Simulation summary

| formula | system | functional | remark | ¹⁷O quadrupolar coupling constant C_Q [MHz] | electric field gradient asymmetry parameter |
|---|---|---|---|---|---|
| InGaZnO4 in the amorphous state | O atom (bonded to 2 In, 1 Ga and 1 Zn; 2.55 Å from the defect) at interstitial H (charge +1; as a hydroxyl; nearest metals Zn at 2.2 Å, In at 2.6 Å, Ga at 2.7 Å, In at 2.8 Å and Ga at 2.9 Å) | r2SCAN | such values missed their lab check; a learned potential made the glass | -3.37 | 0.68 |